compound	system	method	remark	result
180° polarization domain wall on the (100) plane of orthorhombic HfO2 (space group No. 29, Pca2_1)	with the tetragonal pattern kept and the polar layers shifted by half a cell	GGA-PBEsol	not checked against measurements; the functionals may have ended in unlike forms of the wall	domain wall energy per unit area 437.1 mJ/m²
180° polarization domain wall on the (010) plane of orthorhombic Hf0.833La0.083Ta0.083O2 (space group No. 29, Pca2_1)	same tetragonal pattern on both sides, polar layers in registry, one random alloy configuration, 216-site supercell	HSE06 on r2SCAN+rVV10 geometries	not checked against measurements	domain wall energy per unit area 250 mJ/m²; mean energy barrier for flat domain-wall motion by one step, with O remaining inside its cation tetrahedron 71 mJ/m²